First-principles data

As2O5 in P41212 by DFT (r2SCAN) => total magnetic moment per atom 0.00 μB per atom
BaW6Te6 in P-6 by r2SCAN+rVV10 => total magnetic moment per atom 0.00 μB per atom
Ti₂InB₂ in P6̄m2 by DFT (r2SCAN) => total magnetic moment per atom 0.00 μB per atom
Be₂Mn₂Al₃Ir₅Se₁₆ in P2/m by DFT (r2SCAN) => total magnetic moment per atom 0.00 μB per atom
Dy2Fe2Te in P63/mmc by DFT (r2SCAN) (remark: 4f moments left out) => total magnetic moment per atom 0.00 μB per atom
LaCI in C2/m by DFT (r2SCAN) => total magnetic moment per atom 0.00 μB per atom
ZrSn₃O₈ in Immm by DFT (r2SCAN) => total magnetic moment per atom 0.00 μB per atom
TlTiS₂ in P6₃/mmc by DFT (r2SCAN) => total magnetic moment per atom 0.00 μB per atom
BeIn₂S₄ in Fd3̄m by r2SCAN+rVV10 => total magnetic moment per atom 0.00 μB per atom
SrGaO₃ in Pm3̄m by DFT (r2SCAN) => total magnetic moment per atom 0.20 μB per atom
In₂ON in P4/mmm by DFT (r2SCAN) => total magnetic moment per atom 0.00 μB per atom
Mg₄Zn₅V₆O₂₄ in I4̄ by hybrid DFT (HSE06) => total magnetic moment per atom 0.00 μB per atom